Computed values

According to r²SCAN, Cu3Rh [P6_3/mmc] has a mean atomic volume of 12 Å³ per atom.